Calculated properties

1. InGaZnO4 in P2/m, Li on Zn's site next to Si on Ga's site, with its cations ordered, in its lowest form at each charge: DD-r2SCAN (remark: not checked against measurements) relaxation volume in charge state 0 -4.6 Å³, strain derivative of the formation energy in charge state 0 under tensile biaxial strain in the (001) plane 117 meV/%, strain derivative of the defect formation energy under uniaxial tension along [100], charge state 0 13 meV/%
2. p(2×1)-O/Mo(110) (0.5 ML, threefold hollow), C atom (bonded to 2 H, C and Al, and to Mo of the surface) of intact adsorbed AlEt3, adsorbed at a surface density of 0.89 × 10¹⁴ per cm²: RPBE ΔSCF on r2SCAN+rVV10 geometries (remark: not checked against measurements; at best metastable, as a reacted form is lower) core-level C 1s binding-energy shift (relative to C bonded to 2 H, C and Al in gaseous AlEt3, after adding the adsorbate-free surface's work function) -1.15 eV
3. OH-terminated α-cristobalite SiO<sub>2</sub>(101) (4.9 single silanols/nm²), etch step (*O)3SiF + HCl(g) → (*O)2SiClF + *OH (HCl breaking the Si-O back bond), 1.63 nm^2 surface supercell: transition-state theory on ωB97M-V//r2SCAN+rVV10 (remark: r2SCAN+rVV10 missed its lab check on barriers) log10 of the reaction rate per free site (s⁻¹) from the gas at 1 Torr and 25 °C -18.8, log10 of the reaction rate per free site (s⁻¹) from the gas at 1 Torr and 250 °C -9.8, log10 of the reaction rate per free site (s⁻¹) from the gas at 1 Torr and 600 °C -4.9, log10 of the rate constant (s⁻¹) from the adsorbed state at 25 °C -15.7, log10 of the rate constant (s⁻¹) from the adsorbed state at 250 °C -3.8, log10 of the rate constant (s⁻¹) from the adsorbed state at 600 °C 2.4
4. WF6 adsorbed on amorphous Si3N4 with 4.3 NH2 and 4.3 NH per nm², coverage 0.86 per nm², intact: r2SCAN+rVV10 (remark: partly dissociated, with a bond stretched by over 18%; one small patch, and a learned potential made the glass; the surface is metastable, as it has a lower form) total Bader charge summed over the adsorbate atoms, net of nuclear charge -0.63 e, adsorbate-induced shift of the vacuum level 1.15 eV
5. Si(100)-(2×1), with one H on each dimer atom, reaction Si-H* + SiH2(NEt2)2 → Si-SiH2(NEt2)* + HNEt2 (ligand exchange on a hydrogen-ended surface), 1.18 nm² cell: r2SCAN+rVV10 (remark: not checked against measurements; a higher saddle may lie on the way; a lower path may exist; crowded by its periodic images; the saddle covers only part of the step; the saddle may be that of another motion) activation barrier from the adsorbed state 0.96 eV, E<sub>TS</sub> − E(separated reactants) 0.36 eV, overall activation energy, largest rise from any state to a later one, with desorption included 0.96 eV
6. amorphous Si<sub>2</sub>N<sub>2</sub>O surface model with NH<sub>2</sub>, OH and NH groups at respective areal densities of 1.7, 3.4 and 3.4 nm⁻², reaction N-H* + Ge2H6 → N-GeH2(GeH3)* + H2, surface cell area 1.18 nm², p = 10 Pa: transition-state theory on HSE06-D3(BJ)//r2SCAN+rVV10 (remark: r2SCAN+rVV10 missed its lab check on sticking probabilities; its edge-sharing tetrahedra may be unusually reactive; one patch of a glass that a learned potential made; the slab has a lower form; with estimated vibrations) log10 of net reaction events per site per second at 150 °C, disregarding competing reactions -16.1, log10 of net reaction events per site per second at 250 °C, disregarding competing reactions -13.2, log10 of net reaction events per site per second at 350 °C, disregarding competing reactions -11.2, log10 of net reaction events per site per second at 450 °C, disregarding competing reactions -9.7
7. Ru(0001), with a full layer of H in fcc hollows, O atom (in HO4Ru; bonded to H and Ru) of reacted RuO4 (turned into HO4Ru (with H from the slab, on Ru)), coverage 0.99 per nm²: r2SCAN ΔSCF on r2SCAN+rVV10 geometries (remark: not checked against measurements; other products may be lower) ΔBE(O 1s) vs. O bonded to Ru in RuO<sub>4</sub>(g) (adsorbate-free surface work function Φ added) -3.71 eV, initial-state contribution to the O 1s core-level shift relative to O bonded to Ru in gas-phase RuO<sub>4</sub>, with the work function of the adsorbate-free surface added -1.84 eV, core-hole screening part of the O 1s CLS relative to O bonded to Ru in an isolated RuO<sub>4</sub> molecule, with the pre-adsorption surface work function added to the binding energy -1.87 eV
8. gas-phase dissociative ionization e⁻ + NEtMe2 → CH2NMe2 + CH3⁺ + 2 e⁻, parent molecule: ethyldimethylamine: PBE0-D3(BJ)//ωB97X-D3(BJ) thermodynamic energy threshold E<sub>thr</sub> at 0 K 13.28 eV
9. HfO2 in Pca21, Mg on Hf's site, in the growth that favours it most, with chemical potentials relative to the elements of -4.85 eV for Mg and -9.15 eV for Hf: r2SCAN with HSE06 band edges (remark: not checked against measurements) E<sub>f</sub>(q = 0, E<sub>F</sub> = E<sub>VBM</sub>) 3.19 eV, E<sub>f</sub>(q = -1, E<sub>F</sub> = E<sub>VBM</sub>) 4.51 eV, E<sub>f</sub>(q = -2, E<sub>F</sub> = E<sub>VBM</sub>) 5.62 eV, defect formation enthalpy with the Fermi energy at midgap -0.46 eV